Calculated properties

NiRu$_{3}$ in P4/mmm by PBEsol → density of states within about 0.2 eV of the Fermi level 1.345 states/eV per atom, mean Fermi velocity 3.853 10⁵ m/s
Ga$_{2}$O$_{6}$SnZn in R3 by MACE-MPA-0 (machine-learned potential) → volume 10.9 Å³/atom
V2GaC (vanadium gallium carbide) in #166 by PBEsol → calculated band gap 0.00 eV
CaIn$_{3}$ in Pm$\bar{3}$m, on the lattice of CaPb3 by r2SCAN → longitudinal speed of sound in a polycrystal 2.633 km/s, transverse speed of sound in a polycrystal 1.508 km/s, elastic Debye temperature 160.8 K